Formula; Space group; Case; Functional; Remark; Result
Ti3FeRh2; P4/mmm, no. 123; (110) face, thickness t = 6.2 Å; HISS; -; calculated bandgap energy 0.00 eV
La2Ir2Cu; C2/m, no. 12; substitutional Ba on the La site (Ba_La), 1-in-12 replacement; PET-MAD-S 1.6 (machine-learned potential); -; energy of substitution 1.34 eV
monoclinic V6C5; C2/m, no. 12; neutral N in an interstitial position (N_i), 33 atoms/cell; r2SCAN; -; DOS within ~0.4 eV of EF 0.507 states/eV per atom
Ge2STe; Pmc21; sheet, 2 layers; HISS; doubtful; valence band maximum below the vacuum level 4.61 eV
BaSrPdAl; R3m, no. 160; -; HSE06; doubtful: it includes the strain energy of another functional's geometry; formation energy from the elements -0.51 eV per atom
La2Ir4CuAs3; P-4m2, no. 115; -; PBEsol; -; DOS within ~0.4 eV of EF 0.450 states/eV per atom
CdO; P3m1, no. 156; substitutional In on the Cd site (In_Cd) (site 2 of 6), 1-in-24 replacement; BEEF-vdW; doubtful: it includes the strain energy of another functional's geometry; energy of substitution -1.22 eV
AlGaPbBr6; R3, no. 146; -; HSE06+D3(BJ); doubtful: it includes the strain energy of another functional's geometry; excess enthalpy over a mechanical mixture of R3 Ga2PbBr6 and R3 Al2PbBr6 -14.68 meV/atom
cinnabar-type CdTe; -; substitutional P on the Cd site (P_Cd), 1-in-12 replacement; r2SCAN; doubtful; energy of substitution 2.51 eV
InAl2P2Sb; Imm2, no. 44; (010) face, thickness t = 12.4 Å; HSE06; -; valence band maximum below the vacuum level 4.80 eV
Sc10In3Te3; P-62m, no. 189; substitutional Al on the In site (Al_In), 1-in-6 replacement; PBEsol; -; DOS within ~0.4 eV of EF 0.857 states/eV per atom
Sc4BiSe3; Pmmm, no. 47; neutral antisite Bi on the Sc sublattice (Bi_Sc) (site 3 of 3), vs. pure elements, 32 atoms/cell; LDA; doubtful: it includes the strain energy of another functional's geometry; formation energy E_f 4.03 eV